DFT results

InGaZnO4 (IGZO) (P2/m, monoclinic), O-site Se, Ga and Zn ordered in rows, charge +4, on the O site with 1 Ga at 1.94 Å and 3 In at 2.21 to 2.23 Å, atom: O with 1 Se at 1.78 Å, 1 Zn at 2.11 Å and 2 In at 2.32 to 2.40 Å, 1.8 Å from the defect | r²SCAN ΔSCF (remark: such values missed their lab check) | core-level O 1s binding-energy shift (relative to the same site in the perfect crystal): 2.80 eV | core-level O 1s binding-energy shift (relative to the mean over O's sites in the perfect crystal): 2.57 eV | initial-state part of the O 1s shift (relative to the same site in the perfect crystal): 2.90 eV | final-state (screening) part of the O 1s shift (relative to the same site in the perfect crystal): -0.10 eV
freestanding (001)-oriented antipolar Pbca HfO2 thin film with a thickness of 6 cation layers, Miller indices referred to a 10.0 × 5.2 × 5.0 Å cell, 5 H2O adsorbed per 52 Å² surface cell on each side | one-shot HSE06 on r²SCAN+rVV10 orbitals and geometries (remark: this method missed its lab check; some molecules are loosely bound and turn easily; sensitive to the arrangement of H; the k-mesh can miss a band edge) | ionisation energy (from the bulk band edge, mean of both faces): 7.09 eV
clean Al(111), Cl atom (in Cl2MoO2; bonded to Mo, and to Al of the surface) of reacted MoO2Cl2 (split into ClMo (on Al), 2 × O (on Al) and Cl (on Al)), adsorbed at an areal density of 0.91/nm² | RPBE ΔSCF on r²SCAN+rVV10 geometries (remark: its lab check passed, but had no case like this; other products may be lower) | core-level Cl 2p3/2 binding energy (from the Fermi level, calibrated to one measured line): 198.86 eV
clean Co(0001), Cl atom (in Cl3Mo; bonded to Mo) of the adsorbed product of the step MoCl4* → MoCl3* + Cl* (earlier: MoCl5 dissociates at its bond to Cl), adsorbed at an areal density of 1.19/nm² | PBEsol ΔSCF on r²SCAN+rVV10 geometries (remark: not checked against measurements; the product may have lower forms) | core-level Cl 2p3/2 binding-energy shift (relative to Cl bonded to H in gaseous HCl, after adding the adsorbate-free surface's work function): -3.84 eV
bare Pt(111), one impact of a neutral 4 eV Xe atom, incident at 45° from the normal, on a line that passes 1.71 Å from Pt at the top and 0.47 Å from Pt at the top, slab at 0 K, depths below the host's highest atom, negative above it | r²SCAN molecular dynamics (remark: one trajectory, not a mean) | distance from the projectile to its nearest atom (at 1.3 fs): 4.46 Å | distance from the projectile to its nearest atom (at 27.2 fs): 4.05 Å | distance from the projectile to its nearest atom (at 53.7 fs): 3.68 Å | distance from the projectile to its nearest atom (at 80.2 fs): 3.23 Å | distance from the projectile to its nearest atom (at 107.2 fs): 2.70 Å | distance from the projectile to its nearest atom (at 136.2 fs): 2.34 Å
O3 adsorbed on amorphous Si2N2O with 1.7 NH2, 3.4 OH and 3.4 NH per nm², coverage 0.85 per nm², intact | r²SCAN+rVV10 (remark: the gap nearly closes, so it's sensitive to the cell and method; one small patch, and a learned potential made the glass; the surface is metastable, as it has a lower form; at best metastable, as a reacted form is lower in r2SCAN+rVV10) | shortest hydrogen bond (N-H···O, from the surface's H to the acceptor): 2.19 Å | largest change in O-O bond length on adsorption: 0.016 Å
gas-phase reaction MoOCl4 + Si(OH)(OSiH3)3 → MoO(OH)Cl3 + SiCl(OSiH3)3, second reactant: a molecular model of a lone silanol; surface modeled: silica | transition-state theory with Eckart tunneling on ωB97M-V//ωB97X-D3(BJ) (remark: not checked against measurements) | log10 of the rate constant in cm³ molecule⁻¹ s⁻¹ (100 °C, high-pressure limit): -25.1 | log10 of the rate constant in cm³ molecule⁻¹ s⁻¹ (200 °C, high-pressure limit): -23.5 | log10 of the rate constant in cm³ molecule⁻¹ s⁻¹ (300 °C, high-pressure limit): -22.4 | log10 of the rate constant in cm³ molecule⁻¹ s⁻¹ (400 °C, high-pressure limit): -21.6
elementary step cyclo[CH(SiI3)CHCHCHCH]* ⟶ cyclo[CH(SiI2)CHCHCHCH]* + I* on the Ni-terminated (100) facet of δ-Ni2Si in the cell setting b < a < c | rev-vdW-DF2 | Si-I distance in the transition state (breaking bond): 2.79 Å | magnitude of the transition state's imaginary frequency (rigid slab): 24 cm-1 | net Bader charge on the adsorbate in the transition state: -0.39 e | zero-point correction to the forward barrier: -0.01 eV
reaction WH(g) + e⁻ → W⁺(g) + H⁻(g) + e⁻ | B2GP-PLYP-D3(BJ)//ωB97X-D3(BJ) (remark: not checked against measurements; includes a large, rough spin-orbit shift) | thermochemical threshold energy at 0 K: 9.87 eV
otherwise clean GaN(10-10) surface, reaction Ga(CH3)2* → GaCH3* + CH3* (decomposition of an adsorbed fragment; the group's CH3 moves to a surface Ga atom that is three or more bonds from its site, and its Ga atom bonds to a surface N atom that is two bonds from its site) at two bonded surface atoms (Ga-H and N-Ga(CH3)2), periodic surface cell, 1.32 nm² | transition-state theory on RPBE//r²SCAN+rVV10 (remark: r2SCAN+rVV10 missed its lab check on barriers) | log10 of the rate constant of crossing the barrier in s⁻¹ (700 °C): 10.7 | log10 of the rate constant of crossing the barrier in s⁻¹ (900 °C): 10.9 | log10 of the rate constant of crossing the barrier in s⁻¹ (1100 °C): 11.1
amorphous oxide with a metal composition of In:Ga:Zn = 3:1:2, O atom (neighbours Zn at 1.96 Å (which has 5 O), In at 2.05 Å (5 O), In at 2.07 Å (5 O)), quenched structure 4, no defects, broadening of 1 eV, energy axis shifted so the ZnO peak matches experiment | LAK with a full core hole on r²SCAN geometries (remark: such values missed their lab check; a learned potential made the glass) | onset of the O K-edge absorption (where the cross-section reaches 0.25 Mb): 530.95 eV | centroid of the O K-edge absorption (over 528 to 548 eV): 538.46 eV | peak energy of the O K-edge absorption (1st of 4 peaks): 532.1 eV | peak energy of the O K-edge absorption (2nd of 4 peaks): 534.6 eV | peak energy of the O K-edge absorption (3rd of 4 peaks): 539.7 eV | peak energy of the O K-edge absorption (4th of 4 peaks): 547.2 eV
SiH3Cl on unpassivated NiSi(010) in Pnma notation (short axis = b), coverage 0.89 per nm², reacted: split into SiH3 (on Ni and Si) and Cl (on Si), 1 Si-Cl bond opened | RPBE (remark: not checked against measurements; the thin slab distorts; the surface is metastable, as it has a lower form; other products may be lower) | reactive adsorption energy from the gas (negative if exothermic): -0.89 eV
electron-induced heterolytic cleavage MgHCl → MgH⁺ + Cl⁻ in the gas phase | r²SCAN-D4//ωB97X-D3(BJ) (remark: not checked against measurements) | thermochemical threshold energy at 0 K: 8.34 eV
SiIOCH(CH3)2* → SiOCH(CH3)2* + I* on the Si-terminated C54-TiSi2(111) surface | harmonic transition-state theory on RPBE//rev-vdW-DF2 (remark: no saddle, as the path falls straight to the products) | log10 of the forward rate constant in s⁻¹ (200 °C): 6.3 | log10 of the forward rate constant in s⁻¹ (300 °C): 7.4 | log10 of the forward rate constant in s⁻¹ (400 °C): 8.1 | log10 of the backward rate constant in s⁻¹ (300 °C, per site at unit coverages): 8.2
Mo(110) (clean) vs. a-HfO2 (6.7 OH nm⁻²), initial uptake of MoO2Cl2 after the inhibitor butanal (100 Pa; a full layer wherever it stays), gas-phase precursor at a pressure of 10 Pa | transition-state theory on rev-vdW-DF2//r²SCAN+rVV10 (no better than guessing on published processes) (remark: this method missed its lab check on sticking probabilities; first steps on ideal surfaces, not a film's selectivity; one patch of a glass that a learned potential made; this approach missed its lab check on selectivity; uptake on HfO2 is rough; uptake on Mo(110) is rough) | log10 of the uptake rate on Mo(110) over that on HfO2 (250 °C): -13.5 | log10 of the uptake rate on Mo(110) over that on HfO2 (400 °C): -11.6
gaseous RhCp2, name: bis(cyclopentadienyl)rhodium | ωB97M-V//ωB97X-D3(BJ) | C 2p share of the orbital emptied by vertical ionization: 53 % | Rh 4d share of the orbital emptied by vertical ionization: 46 % | root-mean-square radius of the orbital emptied by vertical ionization: 2.0 Å